r²SCAN on r²SCAN+rVV10 geometries run on amorphous SiO2, one NO molecule (remark: not checked against measurements; a learned potential made the glass; the search can miss sites where the gas takes an electron or reacts) finished: permeation energy barrier ΔE_perm (top of the easiest pathway through the glass, with the free gas as zero), median value for 5 cells = 0.78 eV, median migration energy Em of 5 model cells (deepest site to the peak of the lowest-barrier path across the glass) = 0.90 eV
PBE0-D3(BJ) on r²SCAN+rVV10 geometries run on hydrogenated amorphous silicon carbonitride (SiCN:H) with 21% H (modelled as Si46N32C26H28), one Ar atom (remark: not checked against measurements; the glass is a bond-switching model) finished: permeation energy barrier ΔE_perm (top of the easiest pathway through the glass, with the free gas as zero), median value for 5 cells = 2.52 eV, median migration energy Em of 5 model cells (deepest site to the peak of the lowest-barrier path across the glass) = 2.41 eV
PBE0-D3(BJ) on r²SCAN+rVV10 geometries run on a-AlN, one H2 molecule, closest guest–host pair H···N at 1.70 Å, in one cell's bottleneck, bounded by a ring of 3 Al plus 3 N and centred 1.74 Å from the nearest atom of the glass without the guest (remark: not checked against measurements; a learned potential made the glass; for the intact gas, which may also react with the glass) finished: percolation barrier for permeation through the glass, measured from the free gas = 4.23 eV, diffusion energy barrier ΔE_diff (top of the easiest pathway through the glass, with the lowest-energy site as zero) = 3.79 eV
rev-vdW-DF2 on r²SCAN+rVV10 geometries run on amorphous carbon-doped silicon oxide (SiCOH) with a methyl/Si molar ratio of unity (represented by Si22C22O33H66), one H2O molecule, at the bottleneck of one simulation cell, centered 1.41 Å from the nearest atom of the unperturbed glass, shortest guest–host contact H···O 2.10 Å (remark: not checked against measurements; the glass is a bond-switching model) finished: percolation barrier for permeation through the glass, measured from the free gas = 0.15 eV, diffusion energy barrier ΔE_diff (top of the easiest pathway through the glass, with the lowest-energy site as zero) = 0.55 eV
r²SCAN+rVV10 run on amorphous Si36F8O68 representing fluorosilicate glass (SiOF) with 7 at.% F, one triplet O2 molecule, single-cell bottleneck, ring: 8 Si + 8 O, centre to nearest atom of unperturbed glass: 2.46 Å, shortest contact: O–O 2.63 Å (remark: not checked against measurements; the glass is a bond-switching model; the search can miss sites where the gas takes an electron or reacts; the top is approximate, as no saddle converged) finished: percolation barrier for permeation through the glass, measured from the free gas = 0.09 eV, diffusion energy barrier ΔE_diff (top of the easiest pathway through the glass, with the lowest-energy site as zero) = 0.36 eV, zero-point energy (ZPE) correction to the energy barrier for permeation = 0.03 eV
r²SCAN on r²SCAN+rVV10 geometries run on a-Si4O5N2, one H2O molecule, at one cell's limiting aperture, a ring window of 8 Si, 4 N and 4 O atoms, centered 1.59 Å from the closest atom of the undeformed glass, nearest contact H–O 1.38 Å (remark: not checked against measurements; a learned potential made the glass; for the intact gas, which may also react with the glass) finished: percolation barrier for permeation through the glass, measured from the free gas = 1.10 eV, diffusion energy barrier ΔE_diff (top of the easiest pathway through the glass, with the lowest-energy site as zero) = 1.68 eV
r²SCAN+rVV10 run on porous low-k organosilicate glass (SiCOH) with two methyl groups per three Si atoms (simulated as Si27C18O45H54), one CO2 molecule, at the bottleneck of one simulation cell, centered 2.64 Å from the nearest atom of the unperturbed glass, shortest guest–host contact C···H 2.75 Å (remark: not checked against measurements; the glass is a bond-switching model; one of the path's saddles is unconfirmed, so the barrier may be too low; a lower path may be missing) finished: percolation barrier for permeation through the glass, measured from the free gas = -0.18 eV, diffusion energy barrier ΔE_diff (top of the easiest pathway through the glass, with the lowest-energy site as zero) = 0.20 eV, zero-point energy (ZPE) correction to the energy barrier for permeation = 0.01 eV
PBE0-D3(BJ) on r²SCAN+rVV10 geometries run on borophosphosilicate glass with three B and two P to 14 Si (modelled as Si28B6P4O75), one CO molecule, at one cell's bottleneck, in a ring of 7 Si, 2 B and 9 O atoms, centred 2.34 Å from the nearest atom of the undisturbed glass, closest contact C to O 2.61 Å (remark: not checked against measurements; the glass is a bond-switching model) finished: percolation barrier for permeation through the glass, measured from the free gas = 0.51 eV, diffusion energy barrier ΔE_diff (top of the easiest pathway through the glass, with the lowest-energy site as zero) = 0.78 eV
rev-vdW-DF2 on r²SCAN+rVV10 geometries run on organosilicate glass (SiCOH) with CH3/Si = 1/3 (Si30C10O55H30 model), one Xe atom, at the bottleneck of one simulation cell, centered 2.05 Å from the nearest atom of the unperturbed glass, shortest guest–host contact Xe···H 2.82 Å (remark: not checked against measurements; the glass is a bond-switching model) finished: percolation barrier for permeation through the glass, measured from the free gas = 0.88 eV, diffusion energy barrier ΔE_diff (top of the easiest pathway through the glass, with the lowest-energy site as zero) = 1.07 eV
r²SCAN on r²SCAN+rVV10 geometries run on a-SiC:H with 42 at.% H (modeled as Si40C44H60), one H2O molecule, in the limiting constriction of one cell, whose centre lies 1.59 Å from the nearest atom of the undistorted network, shortest contact 1.77 Å for H···H (remark: not checked against measurements; the glass is a bond-switching model; what the saddle joins is unconfirmed; the barrier is only a lower bound for its path; a lower path may be missing) finished: percolation barrier for permeation through the glass, measured from the free gas = 0.60 eV, diffusion energy barrier ΔE_diff (top of the easiest pathway through the glass, with the lowest-energy site as zero) = 0.82 eV
PBE0-D3(BJ) on r²SCAN+rVV10 geometries run on a-SiCN:H with 39 at.% H (modeled as Si36N22C28H54), one CO molecule (remark: not checked against measurements; the glass is a bond-switching model; for the intact gas, which may also react with the glass; in some cells the gas only turns or shifts at the saddle) finished: permeation energy barrier ΔE_perm (top of the easiest pathway through the glass, with the free gas as zero), median value for 5 cells = 0.31 eV, median migration energy Em of 5 model cells (deepest site to the peak of the lowest-barrier path across the glass) = 0.50 eV
r²SCAN+rVV10 run on organosilicate glass (SiCOH) with CH2 as a quarter of its bridges (modelled as Si32C16O48H32), one Ne atom, at one cell's bottleneck, in a ring of 9 Si, 3 C and 6 O atoms, centred 1 Å from the nearest atom of the undisturbed glass, closest contact Ne to H 2.08 Å (remark: not checked against measurements; the glass is a bond-switching model) finished: percolation barrier for permeation through the glass, measured from the free gas = 0.44 eV, diffusion energy barrier ΔE_diff (top of the easiest pathway through the glass, with the lowest-energy site as zero) = 0.59 eV, zero-point energy (ZPE) correction to the energy barrier for permeation = 0.02 eV